DFT results

| Compound | Space group | System | Method | Result |
|---|---|---|---|---|
| cubic aluminum sulfide Al5S8 | F-43m, cubic | - | r²SCAN+D3(BJ)-ATM | volume per atom 18 Å³/atom |
| LaCoBC | Cc | - | DFT (r2SCAN) | volume per atom 14 Å³/atom |
| hexagonal Sr-Zn compound SrZn2 | P63/mmc, hexagonal | (10-10) surface, film 15.0 angstroms in thickness | DFT (r2SCAN) | work function φ 2.4 eV |
| tetragonal tantalum iridium ruthenium silicide TaIr2RuSi2 | I4mm, tetragonal | - | OFR2 | heat of formation -0.6 eV per atom |
| GeSb4Se4 | P-3m1 | Al substituting for Ge, 14.3% Al | rVV10 | calculated energy gap between occupied and unoccupied states 0.000 eV |
| tetragonal Co-Ni-Ag compound Co2NiAg | I4/mmm, tetragonal | (100) surface, film 7.1 angstroms in thickness | hybrid DFT (HSE06) | electronic density of states near the Fermi level (within about 0.2 eV) 0.168 states/eV per atom; spin polarization ratio near the Fermi energy 41.47 %; largest on-site spin moment 2.239 μB |
| orthorhombic niobium vanadium oxide NbVO5 | Pnma, orthorhombic | magnesium dopant on a vanadium site, 1 out of 4 | BEEF-vdW | total magnetization of the cell 3.003 μB; largest on-site spin moment 0.804 μB |
| trigonal zirconium titanium telluride ZrTi2Te6 | P-31m, trigonal | - | rev-vdW-DF2 | volume per atom 28 Å³/atom |